Q: What does HSEsol give for Ag2GaS3 (space group Cc)?
A: The N(E) within ~0.4 eV of E_F is 0.404 states/eV per atom.

Task: estimate the PBEsol result for SrCoNiP2 (space group I-4m2).
Answer: ΔE_f -0.86 eV per atom

Q: What does vdW-DF2 give for Mg4La4N4SO3 (space group Cm) (remark: doubtful: it includes the strain energy of another functional's geometry)?
A: The mixing energy relative to MgLaNO and MgLaNS in the Pmc21 structure is 68.37 meV/atom.

Task: estimate the SevenNet-l3i5 (machine-learned potential) result for V2Al3 (space group P4/m).
Answer: incompressibility 130 GPa

Task: estimate the rev-vdW-DF2+U+SOC result for YNi3Si2 (space group P6/mmm).
Answer: N(E) within ~0.4 eV of E_F 0.663 states/eV per atom

Q: What does r²SCAN give for Zn substituting for Ag in AgInGa2 (space group P4/mmm) (1 in 8)?
A: The a is 3.093 Å, the c-axis length is 8.167 Å, the ⟨d⟩ from the doped site to its 12 NNs is 2.899 Å and the relative variation of the volume per atom is -0.298 %.

Q: What does PET-MAD-S 1.6 (machine-learned potential) give for TaRh3 (0001) (space group P63/mmc) (film 4.4 angstroms in thickness)?
A: The surface energy σ is 2.49 J m-2.

Task: estimate the PBEsol+D3(BJ) result for the (110) surface of lithium metasilicate (Li2SiO3) (space group Cmc21) (film 9.3 angstroms in thickness).
Answer: E_vac − E_VBM 5.65 eV

Q: What does r²SCAN give for MnFeNiGa (space group F-43m)?
A: The calculated band-gap energy is 0.00 eV.

Q: What does PBEsol give for a neutral gallium antisite on the nitrogen site (site 2 of 7) in Ga6AlN7 (space group Cm) (cell size N_atoms = 28) (remark: doubtful: the moment doesn't fit the electron count, so bands are partly filled on this k-mesh)?
A: The total spin magnetic moment of the cell is 1.389 Bohr magnetons and the highest spin moment of any atom is 0.214 Bohr magnetons.

Task: estimate the r²SCAN result for the (11-20) surface of HfZrO (space group P3m1) (4.8 Å film).
Answer: N(E) within ~0.2 eV of E_F 0.738 states/eV per atom

Q: What does PBEsol give for TiTaCo3Cu (space group R3m)?
A: The N(E) within ~0.4 eV of E_F is 1.339 states/eV per atom.

Q: What does PBEsol give for Nb2WMo3 (space group Cmmm)?
A: The volume per atom is 16.0 Å3/atom.

Task: estimate the r2SCAN+D3(BJ)-ATM result for Zr3VIn2C2 (11-20) (space group P3m1) (film 6.5 angstroms in thickness) (remark: doubtful: it includes the strain energy of another functional's geometry).
Answer: surface energy σ 2.12 J m-2

Task: estimate the r²SCAN result for the neutral mercury vacancy in ordered Mg0.5Hg0.5S (space group I-42d) (40-atom cell, μ_i = μ_i(pure element)).
Answer: formation energy 3.60 eV

Q: What does r²SCAN give for the (100) surface of LaZr2Ir2 (space group I4/mmm) (6.8 Å film)?
A: The E_vac − E_F is 3.63 eV.

Q: What does HSE06+D3(BJ) give for a sheet of Pt3Se4Te2 (space group Cm) (2 layers) (remark: doubtful)?
A: The E_vac − E_VBM is 4.46 eV.

Q: What does r²SCAN give for Mg6STe4Se (space group C2)?
A: The calculated band-gap energy is 1.29 eV.

Task: estimate the mBEEF result for the neutral niobium vacancy (site 2 of 3) in Zr3Nb3C2N4 (space group P4mm) (cell size N_atoms = 48).
Answer: N(E) within ~0.4 eV of E_F 0.292 states/eV per atom

Q: What does PBEsol give for Mn2AlZn (space group P4/mmm)?
A: The net magnetic moment μ is 1.26 μB per atom.

Q: What does PBEsol give for Si substituting for Al in Ni2CuAl (space group R-3m) (25% Si) (remark: doubtful: the average over energy may be far from the value at the Fermi level itself, and can even change the other way)?
A: The spin polarisation of the electronic states near the Fermi level is -15.97 %.

Q: What does LDA give for a (100) thin film of Y2AuSi2 (~10 Å thick, indexed on the ordered crystal's axes)?
A: The E_vac − E_F is 3.34 eV.

Task: estimate the rev-vdW-DF2 result for Ti3C2O (space group C2/m).
Answer: N(E) within ~0.4 eV of E_F 0.344 states/eV per atom

Task: estimate the SevenNet-l3i5 (machine-learned potential) result for Co3Ni (space group I4/mmm) (remark: without LO-TO splitting).
Answer: highest optical phonon frequency at Γ 266 cm^-1

Q: What does r²SCAN give for PdPtAs4 (001) (space group P21/c) (film 6.0 angstroms in thickness)?
A: The surface energy σ is 0.91 J m-2.

Task: estimate the optB88-vdW result for the neutral phosphorus self-interstitial in Al3PAsSb (space group C2221) (cell size N_atoms = 24).
Answer: calculated HOMO-LUMO gap 0.000 eV

Q: What does vdW-DF-C09 give for YGa3Al2 (11-20) (space group P-3m1) (film 11.3 angstroms in thickness)?
A: The N(E) within ~0.2 eV of E_F is 0.527 states/eV per atom.

Task: estimate the PET-OMat-S (machine-learned potential) result for bromine at the selenium position in Y5NiSe4 (space group I4/m) (1 out of 12).
Answer: ΔE_sub 1.17 eV

Q: What does r²SCAN give for Ba2La4Sb3O2 (101) (space group I4/mmm) (film 9.7 angstroms in thickness)?
A: The surface energy σ is 0.73 J m-2.

Task: estimate the vdW-DF-C09 result for WFePt2 (space group I4/mmm).
Answer: net magnetic moment μ 0.50 μB per atom

Task: estimate the HSE06 result for tin at the lead position (next to 2 Se and 4 Te) in Pb4Cd3SeTe6 (space group C2/m) (12.5% Sn doping).
Answer: calculated widest gap in the density of states around E_F 0.307 eV and calculated HOMO-LUMO gap 0.307 eV

Task: estimate the PBEsol result for HfNiP (11-20) (space group P63/mmc) (film 5.5 angstroms in thickness).
Answer: surface energy σ 2.34 J m-2